Q: What does B3LYP-D4/C-PCM give for the third TS in the W-O bond-breaking reaction between HF2⁻(aq) and the WO3 model cluster WO2(OH)-OWO2OH (3 further explicit waters, etchant at 1 mol/L, a path on which the metal first binds the new group; at this point: W-O breaks)?
A: The W-O distance (bond to the leaving group) is 3.048 Å and the magnitude of the imaginary frequency is 60 cm-1.

Q: What does r2SCAN-D4//ωB97X-D3(BJ) give for the dissociation of gaseous SiF2(OH) into SiF2 and OH (remark: not checked against measurements)?
A: The bond dissociation energy at 0 K is 3.63 eV.

Task: estimate the HISS result for a-InGaZnO (In:Ga:Zn = 4:1:1) with one O atom replaced by Cl (O site with d(O–Zn) = 2.02 Å and d(O–In) = 2.16, 2.16, 2.39 Å in the defect-free cell, εF at CBM, μ = ½E(Cl2) and ½E(O2)) (remark: a learned potential made the glass; not checked against measurements; one site in one model).
Answer: formation energy (charge +1) 1.37 eV and formation energy (charge -1) 2.79 eV

Task: estimate the r2SCAN+rVV10 result for an inhibitor layer of tris(dimethylamino)(methyl)silane (bound by SiMe(NMe2)3 → SiC7H20N3* + ½ H2) on bare Cu(111) surface (A = 1.48 nm² per cell) (remark: this method missed its lab check on layers' densities and losses; this layer may not form).
Answer: reaction energy per added molecule (from 0 to 0.7 per nm²) -0.23 eV and reaction energy per added molecule (from 0.7 to 1.3 per nm²) -0.26 eV